{"formula": "gas-phase dissociative electron attachment e⁻ + RhMe(CO) → Rh(CO)⁻ + CH3", "xc": "PBE0-D3(BJ)//ωB97X-D3(BJ)", "remark": "not checked against measurements", "thermodynamic threshold energy at 0 K [eV]": 1.10}
{"formula": "gas-phase DEA reaction TiF3Cl + e⁻ → TiF2Cl + F⁻", "xc": "PBE0-D3(BJ)//ωB97X-D3(BJ)", "remark": "not checked against measurements", "thermodynamic threshold energy at 0 K [eV]": 2.25}
{"formula": "gas-phase dissociative ionization e⁻ + ReO2(OMe) → ReO(OMe)⁺ + O + 2 e⁻", "xc": "CCSD(T)//ωB97X-D3(BJ)", "remark": "not checked against measurements; some of this molecule's thresholds have a large triples correction", "thermodynamic threshold energy at 0 K [eV]": 15.01}
{"formula": "gas-phase dissociative electron attachment e⁻ + Nb(O)Me → NbMe⁻ + O", "xc": "CCSD(T)//ωB97X-D3(BJ)", "remark": "not checked against measurements; some of this molecule's thresholds have a large triples correction; a ground state's spin is unsure", "thermodynamic threshold energy at 0 K [eV]": 6.95}
{"formula": "Br⁻ + BCl⁺ ion-pair channel of gas-phase BClBr under electron impact", "xc": "PBE0-D3(BJ)//ωB97X-D3(BJ)", "remark": "not checked against measurements", "thermodynamic threshold energy at 0 K [eV]": 9.46}
{"formula": "gas-phase dissociative ionization e⁻ + ZrCl2(OiPr) → ZrCl(OiPr) + Cl⁺ + 2 e⁻", "xc": "B2GP-PLYP-D3(BJ)//ωB97X-D3(BJ)", "remark": "not checked against measurements; a ground state's spin is unsure", "thermodynamic threshold energy at 0 K [eV]": 18.31}
{"formula": "gas-phase dissociative electron attachment e⁻ + SnCl3(StBu) → SnCl3⁻ + StBu", "xc": "PBE0-D3(BJ)//ωB97X-D3(BJ)", "remark": "not checked against measurements", "thermodynamic threshold energy at 0 K [eV]": -1.20}
{"formula": "dissociative attachment process e + GaH2Br → Br + GaH2⁻ in the gas phase", "xc": "B2GP-PLYP-D3(BJ)//ωB97X-D3(BJ)", "remark": "not checked against measurements", "thermodynamic threshold energy at 0 K [eV]": 2.90}
{"formula": "gas-phase ion-pair formation e⁻ + TiMe2 → TiMe⁺ + CH3⁻ + e⁻", "xc": "B2GP-PLYP-D3(BJ)//ωB97X-D3(BJ)", "remark": "not checked against measurements", "thermodynamic threshold energy at 0 K [eV]": 9.02}
{"formula": "the gas-phase ion-pair formation e⁻ + SnCl3Br → SnCl2Br⁺ + Cl⁻ + e⁻", "xc": "B2GP-PLYP-D3(BJ)//ωB97X-D3(BJ)", "remark": "not checked against measurements", "thermodynamic threshold energy at 0 K [eV]": 8.47}
{"formula": "gas-phase dipolar dissociation e⁻ + Hf(SH) → Hf⁺ + SH⁻ + e⁻", "xc": "B2GP-PLYP-D3(BJ)//ωB97X-D3(BJ)", "remark": "not checked against measurements; spin-contaminated; an atom's spin-orbit lowering may be too small; the neutral has a lower form", "thermodynamic threshold energy at 0 K [eV]": 8.11}
{"formula": "electron attachment to an isolated SnCl2(OH) molecule with dissociation into neutral SnCl2 and the OH⁻ anion", "xc": "CCSD(T)//ωB97X-D3(BJ)", "remark": "not checked against measurements", "thermodynamic threshold energy at 0 K [eV]": 0.06}
{"formula": "the gas-phase dissociative ionization e⁻ + TaCl2Br2 → TaCl2Br + Br⁺ + 2 e⁻", "xc": "ωB97M-V//ωB97X-D3(BJ)", "remark": "not checked against measurements; a ground state's spin is unsure", "thermodynamic threshold energy at 0 K [eV]": 15.41}
{"formula": "gas-phase dissociative electron attachment e⁻ + ZnMe(SiMe3) → Zn(SiMe3) + CH3⁻", "xc": "r²SCAN-D4//ωB97X-D3(BJ)", "remark": "not checked against measurements", "thermodynamic threshold energy at 0 K [eV]": 2.89}
{"formula": "MoCl(CO)3⁻ + CO channel of dissociative attachment to MoCl(CO)4 in the gas phase", "xc": "r²SCAN-D4//ωB97X-D3(BJ)", "remark": "not checked against measurements", "thermodynamic threshold energy at 0 K [eV]": -2.34}
{"formula": "the gas-phase dissociative electron attachment e⁻ + MoCl(CO)2 → MoCl(CO)⁻ + CO", "xc": "CCSD(T)//ωB97X-D3(BJ)", "remark": "not checked against measurements; a ground state's spin is unsure", "thermodynamic threshold energy at 0 K [eV]": -0.25}
{"formula": "the gas-phase ion-pair formation e⁻ + AlCl(OMe) → Al(OMe)⁺ + Cl⁻ + e⁻", "xc": "B2GP-PLYP-D3(BJ)//ωB97X-D3(BJ)", "remark": "not checked against measurements", "thermodynamic threshold energy at 0 K [eV]": 8.08}
{"formula": "electron attachment to an isolated RuH(PF3)2 molecule with dissociation into neutral RuH(PF3) and the PF3⁻ anion", "xc": "ωB97M-V//ωB97X-D3(BJ)", "remark": "not checked against measurements", "thermodynamic threshold energy at 0 K [eV]": 1.86}
{"formula": "dissociative ionization of gaseous PtOBr into PtO + Br⁺ + 2 e⁻ by electron impact", "xc": "ωB97M-V//ωB97X-D3(BJ)", "remark": "not checked against measurements; a ground state's spin is unsure; spin-contaminated", "thermodynamic threshold energy at 0 K [eV]": 14.46}
{"formula": "gas-phase dissociative electron attachment e⁻ + Nb(NtBu)F → NbF + NtBu⁻", "xc": "PBE0-D3(BJ)//ωB97X-D3(BJ)", "remark": "not checked against measurements", "thermodynamic threshold energy at 0 K [eV]": 5.00}
{"formula": "gas-phase dissociative electron attachment e⁻ + WCp(CO) → WCp⁻ + CO", "xc": "B2GP-PLYP-D3(BJ)//ωB97X-D3(BJ)", "remark": "not checked against measurements; a ground state's spin is unsure; spin-contaminated", "thermodynamic threshold energy at 0 K [eV]": 1.56}
{"formula": "O⁻ + IrBr2⁺ ion-pair channel of gas-phase IrOBr2 under electron impact", "xc": "r²SCAN-D4//ωB97X-D3(BJ)", "remark": "not checked against measurements; a ground state's spin is unsure", "thermodynamic threshold energy at 0 K [eV]": 12.58}
{"formula": "gas-phase DEA reaction GeBrI3 + e⁻ → GeBrI2 + I⁻", "xc": "ωB97M-V//ωB97X-D3(BJ)", "remark": "not checked against measurements", "thermodynamic threshold energy at 0 K [eV]": -0.69}
{"formula": "electron-impact ion-pair formation from gas-phase SiH(NiPr2) yielding SiH⁻ and rearranged NiPr2⁺", "xc": "ωB97M-V//ωB97X-D3(BJ)", "remark": "not checked against measurements", "thermodynamic threshold energy at 0 K [eV]": 8.02}